First-principles data

Within DFT (PBEsol), the neutral Zn vacancy (site 2 of 3) in Y$_{2}$AgZn$_{4}$Al$_{3}$ (P$\bar{4}$m2) (30-atom simulation cell) is found to have a density of states within about 0.4 eV of the Fermi level of 0.462 states/eV per atom. Within hybrid DFT (HSE06), neutral Al on the Rh site (site 1 of 2) in Ti$_{6}$Rh$_{7}$Al$_{16}$ (Fm$\bar{3}$m) (29-atom simulation cell) is found to have a density of states within about 0.4 eV of the Fermi level of 0.229 states/eV per atom. Within HSE12s, TaPd$_{2}$Au (Fmmm) is found to have a density of states within about 0.4 eV of the Fermi level of 0.485 states/eV per atom, a shear modulus (Hill average) of 75.24 GPa, a Young's modulus (Hill average) of 202.9 GPa, a Poisson's ratio (Hill average) of 0.348, a longitudinal speed of sound in a polycrystal of 4.545 km/s and a transverse speed of sound in a polycrystal of 2.192 km/s. Within BLYP, a neutral Ti vacancy (site 1 of 2) in Ti4SnBiN2 (P-6m2) (32-atom cell) is found to have a density of states within about 0.4 eV of the Fermi level of 0.653 states/eV per atom.